Computed values

crystal, symmetry, case, functional, remark, defect formation energy [eV]
ordered Cd0.5Hg0.5Te, #156, "neutral vacant Te site (VTe) (next to 1 Cd and 3 Hg), relative to the pure elements, supercell of 36 atoms", PET-OMat-S (machine-learned potential), -, 2.02
KZnBi, #129, "neutral Bi antisite on the Zn site (BiZn), relative to the pure elements, supercell of 24 atoms", PBEsol, doubtful, 0.66
TiNbCN, P-1, "neutral Ti vacancy, 32-atom cell, from the pure elements", vdW-DF-C09, doubtful: it includes the strain energy of another functional's geometry, 5.00
wurtzite magnesium telluride, #186, "neutral interstitial Te (Te_i), Mg-rich limit, 36-atom supercell", PBE, -, 3.16
Sb3AsSe3, #160, "neutral Se antisite on the Sb site (SeSb), relative to the pure elements, supercell of 28 atoms", r2SCAN, doubtful: it includes the strain energy of another functional's geometry, 0.67
YRu2Si2, I4/mmm, "neutral Si vacancy, 25-atom cell, from the pure elements", PBEsol, -, 4.78
ordered Hf0.5Zr0.5C, #123, "neutral vacant Hf site (VHf), relative to the pure elements, supercell of 32 atoms", PBEsol, -, 9.55
YSc3AlN5, #160, "neutral interstitial N (N_i), relative to the pure elements, supercell of 30 atoms", SevenNet-l3i5 (machine-learned potential), -, 1.85